| Compound | Space group | Method | Result |
|---|---|---|---|
| RbCsAg2Te2 | C2/m | PBEsol | highest Γ-point phonon frequency of the simulation cell 150.9 cm-1 |
| ordered Hf$_{1.5}$Ti$_{1.5}$In | C222 | r²SCAN | highest Γ-point phonon frequency of the simulation cell 244.6 cm-1; formation energy referenced to the I4/mmm phases of Ti$_{3}$In and Hf$_{3}$In 23.19 meV/atom |
| ScClI2 | Cm | rVV10 | highest Γ-point phonon frequency of the simulation cell 411.2 cm-1 |
| S$_{3}$W | P4/ncc | r²SCAN | highest Γ-point phonon frequency of the simulation cell 549.5 cm-1 |
| ordered Na$_{3}$AlAs$_{0.5}$P$_{1.5}$ | Cm | r²SCAN | highest Γ-point phonon frequency of the simulation cell 403.7 cm-1; formation energy referenced to the Ibam phases of Na$_{3}$AlAs$_{2}$ and Na$_{3}$AlP$_{2}$ 0.764 meV/atom |
| Ca$_{3}$NP | P6$_{3}$/mmc | MACE-MPA-0 (machine-learned potential) | highest Γ-point phonon frequency of the simulation cell 571.5 cm-1 |
| Br$_{3}$F$_{4}$IRb$_{4}$ | Amm2 | HSE06 | highest Γ-point phonon frequency of the simulation cell 288.4 cm-1; formation energy referenced to the I4/mmm phases of RbBrF and RbIF -7.102 meV/atom |
| In3GaS2Se4 | Cm | PBEsol | highest Γ-point phonon frequency of the simulation cell 364.1 cm-1; formation energy referenced to the I41md phases of In$_{2}$SSe$_{2}$ and Ga$_{2}$SSe$_{2}$ -0.503 meV/atom; hole effective mass (harmonic mean over directions) 0.396 m0 |
| ordered Mo$_{0.5}$W$_{0.5}$N$_{2}$ | Pmm2 | PBEsol | highest Γ-point phonon frequency of the simulation cell 1096 cm-1; formation energy referenced to the P$\bar{6}$m2 phases of MoN$_{2}$ and WN$_{2}$ -1.468 meV/atom |
| BBa$_{2}$BrO$_{3}$ | P321 | LDA | highest Γ-point phonon frequency of the simulation cell 1243 cm-1 |
| Ba$_{3}$Cl$_{2}$IP$_{3}$Sr$_{3}$ | Cm | r²SCAN | highest Γ-point phonon frequency of the simulation cell 248.9 cm-1; formation energy referenced to the R3m phases of BaSrPCl and BaSrPI 15.8 meV/atom |
| AgLaMgP$_{2}$ | Cm | HSE06 | highest Γ-point phonon frequency of the simulation cell 303.7 cm-1 |